Q: What does DFT (PBE) give for Ga3AlAs4 [Pmm2] (+2% biaxial strain in the (100) plane)?
A: The E_strain is 8.015 meV/atom and the mean in-plane normal stress in the tension-positive convention is 2.634 GPa.